| Formula | System | Functional | Remark | Result |
|---|---|---|---|---|
| gaseous SiF(NH2)⁺ | doublet, cation of: amidofluorosilicon | ωB97X-D3(BJ) | - | zero-point energy 0.790 eV; lowest harmonic wavenumber 268 cm-1; highest harmonic wavenumber 3626 cm-1 |
| gaseous MgMe2⁻ | doublet, anion of: dimethylmagnesium | ωB97X-D3(BJ) | the ion is at best metastable | zero-point energy 1.815 eV |
| gaseous HI⁺ | doublet, cation of: hydrogen iodide | ωB97X-D3(BJ) | - | zero-point energy 0.142 eV; harmonic wavenumber 2288 cm-1 |
| gaseous MoHCl2⁻ | quintet, anion of: dichlorohydridomolybdenum | ωB97X-D3(BJ) | - | zero-point energy 0.182 eV |
| gaseous GeH2I⁻ | singlet, anion of: iodogermyl radical | ωB97X-D3(BJ) | - | zero-point energy 0.373 eV |
| gaseous AsH2(iPr) | name: isopropylarsine | ωB97X-D3(BJ) | - | zero-point energy 3.008 eV |
| gaseous MoCp2Cl2 | name: dichlorobis(cyclopentadienyl)molybdenum | ωB97X-D3(BJ) | - | zero-point energy 4.792 eV |
| gaseous AlH2(SiH3) | name: dihydrido(silyl)aluminium | ωB97X-D3(BJ) | - | zero-point energy 1.016 eV; lowest harmonic wavenumber 3 cm-1; highest harmonic wavenumber 2231 cm-1 |
| gaseous SnI⁺ | singlet, cation of: tin monoiodide | ωB97X-D3(BJ) | - | zero-point energy 0.017 eV; harmonic wavenumber 267 cm-1 |
| gaseous Ti(MeCp)F3⁺ | doublet, cation of: trifluoro(methylcyclopentadienyl)titanium | ωB97X-D3(BJ) | - | zero-point energy 3.215 eV |
| gaseous HfCl3(OMe)⁺ | doublet, cation of: trichloro(methoxo)hafnium | ωB97X-D3(BJ) | - | zero-point energy 1.129 eV |
| gaseous RhI3⁻ | quartet, anion of: rhodium triiodide | ωB97X-D3(BJ) | a ground state's spin is unsure | zero-point energy 0.043 eV |
| gaseous C2F3Cl | name: chlorotrifluoroethylene | ωB97X-D3(BJ) | - | zero-point energy 0.558 eV; lowest harmonic wavenumber 174 cm-1; highest harmonic wavenumber 1885 cm-1 |
| gaseous Co(NH2)2⁺ | quintet, cation of: diamidocobalt | ωB97X-D3(BJ) | - | zero-point energy 1.361 eV; lowest harmonic wavenumber 152 cm-1; highest harmonic wavenumber 3590 cm-1 |
| gaseous MoF2Cl3⁺ | singlet, cation of: trichlorodifluoromolybdenum | ωB97X-D3(BJ) | - | zero-point energy 0.264 eV; lowest harmonic wavenumber 80 cm-1; highest harmonic wavenumber 768 cm-1 |
| gaseous Ru(EtCp)⁺ | singlet, cation of: (ethylcyclopentadienyl)ruthenium | ωB97X-D3(BJ) | - | zero-point energy 3.882 eV |
| gaseous Zr(OH)4⁺ | doublet, cation of: tetrahydroxozirconium | ωB97X-D3(BJ) | - | zero-point energy 1.395 eV |
| gaseous SiFClI2⁻ | doublet, anion of: chlorofluorodiiodosilane | ωB97X-D3(BJ) | - | zero-point energy 0.154 eV; lowest harmonic wavenumber 56 cm-1; highest harmonic wavenumber 821 cm-1 |
| gaseous Co(CO)(NO)(PH3)⁺ | doublet, cation of: carbonyl(nitrosyl)(phosphine)cobalt | ωB97X-D3(BJ) | - | zero-point energy 1.156 eV |
| gaseous Rh(CO)4⁺ | singlet, cation of: tetracarbonylrhodium | ωB97X-D3(BJ) | - | zero-point energy 0.901 eV |
| gaseous MgMe | name: methylmagnesium | ωB97X-D3(BJ) | - | zero-point energy 0.919 eV; lowest harmonic wavenumber 505 cm-1; highest harmonic wavenumber 3118 cm-1 |
| gaseous Mo(CO)2(PMe3)⁺ | doublet, cation of: dicarbonyl(trimethylphosphine)molybdenum | ωB97X-D3(BJ) | - | zero-point energy 3.597 eV |
| gaseous CdCl | name: cadmium monochloride | ωB97X-D3(BJ) | - | zero-point energy 0.020 eV; harmonic wavenumber 325 cm-1 |
| gaseous MoCpCl(CO)3⁺ | doublet, cation of: tricarbonylchloro(cyclopentadienyl)molybdenum | ωB97X-D3(BJ) | - | zero-point energy 3.060 eV |